DFT results

According to r2SCAN+rVV10, the reaction O-InMe2* + MeOH → O-InMe(OMe)* + CH4 (co-reactant's ligand exchange; following O-H* + InMe3 → O-InMe2* + CH4; the grafted In is bonded to one O and one OH of the surface) on OH-terminated α-cristobalite SiO2(101) with 4.9 OH nm⁻² as single silanols (1.63 nm² cell) has a zero-point correction to the activation barrier (from the adsorbed state) of -0.12 eV, a zero-point correction to the transition-state energy (relative to the separated reactants) of -0.10 eV, a zero-point correction to the adsorption energy before reaction of 0.02 eV and a zero-point correction to the reaction energy (from the separated reactants to the separated products) of -0.06 eV.